[DFT (PBEsol)] CoNi2Si6 (P-3m1, #164), uniaxially strained by +1.2% along [0001]: mean transverse strain = -0.261 %
[HSE06@PBE] alpha-magnesium sulfate, +3.6% shear, axes [010] and [100]: calculated band gap = 7.49 eV
[DFT (PBE)] HfTiN2 (P4/nmm): density of states within about 0.2 eV of the Fermi level = 0.404 states/eV per atom
[DFT (PBE)] SrCoNi4As3 (Cmcm, #63): formation energy = -0.49 eV per atom
[DFT (PBE)] GeNiSi (F-43m, #216), +1% (001) biaxial strain: calculated band gap = 0.00 eV
[SevenNet-l3i5 (machine-learned potential)] Pb2GeSiO8 (Pmmm, #47): volume = 11.6 Å³ per atom
[r2SCAN meta-GGA] KCaCO3F (P-6m2), +2% biaxial strain in the (0001) plane: energy relative to the unstrained cell = 3.792 meV/atom, mean in-plane stress, positive in tension = 2.402 GPa
[PBE+D3(BJ)] BiSbTe3 (Cm, #8): mean distance from the Te site to its first shell of neighbours = 3.052 Å